DFT results

compound, case, method, remark, result
amorphous In-Zn-O with In:Zn = 1:2, "Zn atom (bonded to 4 O at 1.98 to 2.04 Å) (the lower in coupling of 2 such), quenched structure 7, no defects", DFT (r2SCAN), such values missed their lab check; a learned potential made the glass, nuclear quadrupole coupling constant C_Q of ⁶⁷Zn -14.1 MHz; asymmetry parameter of the nuclear quadrupole interaction 0.43
amorphous In-Ga-O with In:Ga = 1:5, "O atom (bonded to 3 Ga at 1.90 to 2.10 Å), quenched structure 5, no defects", DFT (r2SCAN), such values missed their lab check; a learned potential made the glass, ¹⁷O C_Q -3.33 MHz; asymmetry parameter of the nuclear quadrupole interaction 0.86
an extra Ga atom in amorphous SiO2 with one OH group to six Si, Fermi level at mid-gap, r2SCAN+rVV10 on r2SCAN geometries, not checked against measurements; the glass is a bond-switching model, energetically favored charge state 1 e
amorphous In-Ga-O with In:Ga = 1:1, "O atom (bonded to 2 In and 2 Ga at 1.88 to 2.43 Å), quenched structure 6, no defects", DFT (r2SCAN), such values missed their lab check; a learned potential made the glass, ¹⁷O C_Q -3.86 MHz; asymmetry parameter of the nuclear quadrupole interaction 0.87
pair of neutral Ta and Pb atoms in vacuum, "pair energy minus the sum of the isolated-atom energies, lowest state found", scalar-relativistic PBE0, "not checked against measurements; lacks spin-orbit coupling, which matters here", pair potential V(r) at r = 1.2 Å 143.9 eV; pair potential V(r) at r = 1.3 Å 95.01 eV; pair potential V(r) at r = 1.4 Å 62.96 eV; pair potential V(r) at r = 1.5 Å 41.69 eV; pair potential V(r) at r = 1.6 Å 27.47 eV; pair potential V(r) at r = 1.8 Å 11.15 eV
the reaction MoHCp2* → MoCp2* + H* on Si-terminated Mo3Si(110), -, harmonic transition-state theory on r2SCAN+rVV10//rev-vdW-DF2, "the same calculation in rev-vdW-DF2 missed its lab check on barriers; an adsorbate's ring lies on the surface, and has nearly left its metal", "log10 kb (s⁻¹ per site, unit coverages) at 300 °C 9.3"
bare TiN (100) substrate, "surface Ti atom (bonded to 5 N, and to Al of the adsorbate; 0.1 Å below the adsorbate-free surface's top heavy atom) beside the adsorbed product of the step AlCl3 → AlCl2* + Cl*, adsorption density 0.86 nm⁻²", r2SCAN on r2SCAN+rVV10 geometries, the product may have lower forms, "ground-state Bader charge of Ti 1.64 e; Bader charge on Ti in the core-hole state, including the charge of the hole 1.24 e"
Al(N(CH₃)₂)3(ad) + RuCl₂(CO)₃(ad) → Al(N(CH₃)₂)3Cl(ad) + RuCl(CO)₃(ad) on RuAl(110) (Al/Ru-terminated), -, harmonic transition-state theory on r2SCAN+rVV10//rev-vdW-DF2, "the same calculation in rev-vdW-DF2 missed its lab check on barriers; the saddle is only one stage's, and another may be higher; a much lower path may exist; DFT didn't follow the whole path; the slab's lower magnetic state isn't used", "log10 of the forward rate coefficient in s⁻¹ per surface site at 200 °C, for unit coverages of the reactants -22.3; log10 of the forward rate coefficient in s⁻¹ per surface site at 300 °C, for unit coverages of the reactants -16.1; log10 of the forward rate coefficient in s⁻¹ per surface site at 400 °C, for unit coverages of the reactants -11.7; log10 kb (s⁻¹ per site, unit coverages) at 300 °C -19.2"
amorphous In-Ga-O with In:Ga = 1:2, "Ga atom (bonded to 4 O at 1.80 to 1.91 Å) (the highest in coupling of 3 such), quenched structure 7, no defects", HSE06 on r2SCAN geometries, such values missed their lab check; a learned potential made the glass, gallium-71 quadrupolar coupling C_Q 16.9 MHz
Ni segregant at the N-terminated Rh(111)/TiN(111) coincidence interface, "Rh replaced by a solute atom 1.0 Å from the interface, coverage one solute per 1.00 nm², 16 and 13 surface cells matched, relative rotation 13.9°, TiN strained -0.4% and -0.4%", DFT (r2SCAN), "not checked against measurements; an idealized interface, with no sites tried inside the TiN", energy change on moving the solute from a substitutional site in bulk Rh to the segregation site -0.23 eV
CH₃C(CH₂)CH₃ adsorbed on the Al-terminated (001) face of θ-CuAl₂ after nitrogen preadsorption to 8.2 atoms per nm², surface cell area 1.46 nm², r2SCAN+rVV10//rev-vdW-DF2, "the same calculation in rev-vdW-DF2 missed its lab check on clean surfaces; the surface itself rearranges; the layer rearranges into a higher form than its reference, and a lower one may exist; the layer has a lower arrangement that the search missed; the search may have missed a lower arrangement of the layer; may include a further rebuilding of the surface", "surface binding energy of the adsorbate, Eb (negative if bound) -1.69 eV; coverage-induced change in adsorption energy from the clean surface (positive if weaker) -0.54 eV"
amorphous In-Ga oxide (In:Ga = 2:1), "O atom (bonded to 2 In and 1 Ga; 3.69 Å from the defect) at interstitial H (charge -1; as a hydroxyl; nearest metals In at 2.6 Å, In at 2.8 Å, In at 2.8 Å, In at 2.8 Å and Ga at 2.8 Å)", DFT (r2SCAN), "such values missed their lab check; a learned potential made the glass; metals trap two of the electrons, and in HSE06 such forms are almost never as stable as charge +1; includes a lasting rearrangement of the glass", ¹⁷O C_Q 4.90 MHz; asymmetry parameter of the nuclear quadrupole interaction 0.71